Simulation summary

orthorhombic chromium(II) oxide (CrO) (Cccm), at 600 K; r2SCAN+U; frequency below which phonons contribute 50% of κ_L: 92 1/cm; frequency below which phonons contribute 90% of κ_L: 233 1/cm
SrIrGe3 (I4mm); PBEsol with spin–orbit coupling; phonon energy ħω below which 50% of the resistivity ρ(77 K) arises: 12 meV
hexagonal Ba₃AsN (P6₃/mmc), holes; HSE06 with spin–orbit coupling; maximum PF/τ at 300 K: 5.3 ×10¹⁰ W/(m K² s); maximum PF/τ at 600 K: 20 ×10¹⁰ W/(m K² s); maximum PF/τ at 900 K: 34 ×10¹⁰ W/(m K² s)
orthorhombic In₄S₃ (Pnnm), electrons; HSE06 with spin–orbit coupling; thermoelectric power (TEP) at 600 K with doping of 1e+18 per cubic centimetre: -420 μV K⁻¹; thermoelectric power (TEP) at 600 K with doping of 1e+19 per cubic centimetre: -231 μV K⁻¹; thermoelectric power (TEP) at 600 K with doping of 1e+20 per cubic centimetre: -115 μV K⁻¹
Mg2SeS (P3m1), at 300 K; r2SCAN meta-GGA; lattice thermal conductivity (κ_l) along [100]: 21 W/m-K; κ_L,b: 21 W/m-K; κ_ph ∥ c: 15 W/m-K
monoclinic Ba₂Bi₂O₂Se₃ (C2/m), at 300 K; r2SCAN+rVV10; frequency below which phonons contribute 50% of κ_L: 40 1/cm; frequency below which phonons contribute 90% of κ_L: 301 1/cm
monoclinic SrS₄O₁₃ (C2/c); HSE06 hybrid DFT; ε_∞: 2.41; refraction index: 1.55; optical birefringence: 0.046; sub-gap reflectivity R: 0.047; electronic polarizability α_e: 18.6 Å³ per formula unit
tetragonal ordered In₀.₅Al₀.₅N (I-42d); r2SCAN meta-GGA; mean In on-site force constant: 250 N/m; mean Al on-site force constant: 327 N/m; mean N on-site force constant: 282 N/m
triclinic Zn₂MnSbO₆ (P1); r2SCAN+U; u_rms(Zn) along a at 298 K: 0.074 Å; root mean square displacement (RMSD) of Zn along the crystallographic b axis at 298 K: 0.071 Å; rms vibrational amplitude of zinc in the c direction at 298 K: 0.090 Å; u_rms(Mn) along a at 298 K: 0.059 Å; root mean square displacement (RMSD) of Mn along the crystallographic b axis at 298 K: 0.062 Å; rms vibrational amplitude of manganese in the c direction at 298 K: 0.058 Å
hexagonal CsYbS₂ (P6₃/mmc), at 600 K; r2SCAN+rVV10; third- to second-order force ratio F_3/F_2 in percent at classical thermal displacements: 30; percent 4-phonon contribution to τ⁻¹ of heat-carrying phonons: 31; off-diagonal contribution to lattice thermal conductivity in percent: 3
orthorhombic Ca₃VN₃ (Cmcm), holes; r2SCAN with spin–orbit coupling (remark: The undoped crystal's own electrons and holes change the coefficient by 10 μV/K or more up to 10¹⁹ per cm³ at 900 K, and the second set's often at heavier doping and lower temperature too. Those values hang on the gap, and on giving electrons and holes the same relaxation time. r2SCAN usually makes a gap too narrow. HSE06 gives these bands a gap of 1.89 eV); thermoelectric power (TEP) at 300 K with doping of 1e+18 per cubic centimetre: 747 μV K⁻¹; thermoelectric power (TEP) at 300 K with doping of 1e+19 per cubic centimetre: 549 μV K⁻¹; thermoelectric power (TEP) at 300 K with doping of 1e+20 per cubic centimetre: 350 μV K⁻¹; thermoelectric power (TEP) at 300 K with doping of 1e+21 per cubic centimetre: 141 μV K⁻¹
half-Heusler lithium zinc nitride; r2SCAN meta-GGA; square root of the per-axis mean-square displacement (MSD) of Li at 0 K: 0.076 Å; square root of the per-axis mean-square displacement (MSD) of Zn at 0 K: 0.042 Å; square root of the per-axis mean-square displacement (MSD) of N at 0 K: 0.053 Å
Bi2O3 (Pbcn), holes; r2SCAN with spin–orbit coupling; thermoelectric power (TEP) at 300 K with doping of 1e+18 per cubic centimetre: 638 μV K⁻¹; thermoelectric power (TEP) at 300 K with doping of 1e+19 per cubic centimetre: 440 μV K⁻¹; thermoelectric power (TEP) at 300 K with doping of 1e+20 per cubic centimetre: 248 μV K⁻¹; thermoelectric power (TEP) at 300 K with doping of 1e+21 per cubic centimetre: 81 μV K⁻¹
monoclinic ZnIn₂Te₂Se₂ (C2), at 300 K; r2SCAN+rVV10; phonon thermal conductivity: 4.2 W/m-K; κ_lat without phonon-isotope scattering: 4.2 W/m-K; lattice thermal conductivity κ_L for 100 nm grains: 2.4 W/m-K; lattice thermal diffusivity: 3.2 mm²/s; isochoric heat capacity per unit volume: 1.32 MJ/(m³ K); anharmonic linewidth/frequency (heat-capacity-weighted, %): 1.0
Nb4AlC3 (P63/mmc), electrons; HSE06 with spin–orbit coupling; thermoelectric power (TEP) at 300 K with doping of 1e+18 per cubic centimetre: -13 μV K⁻¹; thermoelectric power (TEP) at 300 K with doping of 1e+19 per cubic centimetre: -13 μV K⁻¹; thermoelectric power (TEP) at 300 K with doping of 1e+20 per cubic centimetre: -13 μV K⁻¹; thermoelectric power (TEP) at 300 K with doping of 1e+21 per cubic centimetre: -14 μV K⁻¹
monoclinic Bi₅V₂O₁₂ (C2); r2SCAN+U; calculated E_g: 1.46 eV
orthorhombic SrPdPt₂O₆ (Cmmm), at 300 K; r2SCAN meta-GGA; lattice thermal conductivity (κ_l) along [100]: 35 W/m-K; κ_L,b: 30 W/m-K; κ_ph ∥ c: 51 W/m-K
monoclinic Cs₂SrCd₂Te₄ (C2/m); r2SCAN+rVV10 (remark: without LO-TO splitting); maximum zone-center phonon frequency (no LO-TO splitting): 163 1/cm
tetragonal zirconium dioxide; r2SCAN meta-GGA; thermal pressure slope ∂P_th/∂T along a at 300 K: 6.2 MPa/K; thermal pressure slope ∂P_th/∂T along b at 300 K: 6.2 MPa/K; temperature derivative of thermal pressure in the c direction at 300 K: 5.1 MPa/K
AgRhSe2 (R-3m), holes; r2SCAN with spin–orbit coupling (remark: The undoped crystal's own electrons and holes change the coefficient by 10 μV/K or more up to 10¹⁸ per cm³ at 300 K, up to 10²⁰ at 600 K and up to 10²⁰ at 900 K, and the second set's often at heavier doping and lower temperature too. Those values, of which some even have their sign reversed, hang on the gap, and on giving electrons and holes the same relaxation time. r2SCAN usually makes a gap too narrow. HSE06 gives these bands a gap of 0.70 eV); thermoelectric power (TEP) at 600 K with doping of 1e+18 per cubic centimetre: -280 μV K⁻¹; thermoelectric power (TEP) at 600 K with doping of 1e+19 per cubic centimetre: -99 μV K⁻¹; thermoelectric power (TEP) at 600 K with doping of 1e+20 per cubic centimetre: 285 μV K⁻¹; thermoelectric power (TEP) at 600 K with doping of 1e+21 per cubic centimetre: 126 μV K⁻¹
CsLaCdTe3 (Cmcm), at 300 K; r2SCAN+rVV10; median v_g of heat-carrying phonons along the direction of lowest κ: 0.75 km s⁻¹; τ_median of heat carriers along the axis of smallest κ: 14 ps
monoclinic TaOI₂ (C2/m), at 300 K; r2SCAN+rVV10; phonon thermal conductivity: 13 W/m-K; κ_lat without phonon-isotope scattering: 13 W/m-K; lattice thermal conductivity κ_L for 100 nm grains: 8.8 W/m-K; lattice thermal diffusivity: 9.2 mm²/s; isochoric heat capacity per unit volume: 1.40 MJ/(m³ K); anharmonic linewidth/frequency (heat-capacity-weighted, %): 0.95
monoclinic Ca₃P₃N₇ (P2/c); r2SCAN meta-GGA; lattice vibrational free energy at 50 K: 92 meV per atom; lattice vibrational free energy at 100 K: 91 meV per atom; lattice vibrational free energy at 200 K: 84 meV per atom; lattice vibrational free energy at 298 K: 70 meV per atom; lattice vibrational free energy at 600 K: -2 meV per atom; lattice vibrational free energy at 1000 K: -149 meV per atom
rhombohedral ZnPtF₆ (R-3), at 300 K; r2SCAN meta-GGA; phonon frequency below which 50% of the heat is carried for a grain size of 100 nm: 65 1/cm; phonon frequency below which 90% of the heat is carried for a grain size of 100 nm: 155 1/cm